Simulation summary

- W(110) with adsorbed BF₃ and no other surface species or termination layer, not dissociated, surface concentration 0.88E14 cm-2: r2SCAN+rVV10 shortest adsorbate–surface B–W distance 2.45 Å, shortest adsorbate–surface F–W distance 2.33 Å, largest change in d(B–F) from the free to the adsorbed molecule 0.102 Å